When the etch step *GaCl2 + *N + HF(g) + H2O(g) → *GaCl2-F + *N-H + H2O(g) (HF splitting its H-F bond over GaCl2 and N, with H2O as the proton's relay) on GaN(0001), with three Cl for every four top Ga atoms (in-plane supercell area: 1.05 nm2) is calculated with RPBE//r2SCAN+rVV10 (remark: not checked against measurements; a higher saddle may lie on the way; other bonds change too; the polar slab has an unscreened field; the saddle covers only a later part of the step), the activation barrier (from the adsorbed state) is 2.52 eV and the transition-state energy (relative to the separated reactants) is 2.43 eV. We ran ωB97M-V//ωB97X-D3(BJ) on the gas-phase dissociative ionization e⁻ + Ga(NMe3) → Ga + NMe3⁺ + 2 e⁻ (remark: not checked against measurements) and found that its thermochemical threshold energy at 0 K is 8.16 eV. When the etch step (*Si)3SiH + I(g) → (*Si)3Si• + HI(g) (I• taking H) on H/Si(111) at a coverage of one H on every top-layer Si atom (lateral cell size: 1.15 nm²) is calculated with r2SCAN+rVV10 (remark: the saddle may be that of another motion), the change in the cell's outward dipole (at the transition state, from the surface before the step) is -0.05 e Å, the Hirshfeld charge of the reacting Si atom (at the transition state) is 0.01 e, the Hirshfeld charge of the reacting H atom (at the transition state) is 0.03 e and the Hirshfeld charge of the reacting I atom (at the transition state) is -0.01 e. We ran rev-vdW-DF2 on Pd on S's site in free-standing monolayer 2H-MoS2 (remark: a lower bound, as the guest's own compounds aren't counted; not checked against measurements) and found that its formation energy when neutral (Mo-rich, with Pd from fcc Pd) is 1.34 eV and its formation energy when neutral (S-rich, with Pd from fcc Pd) is 2.68 eV.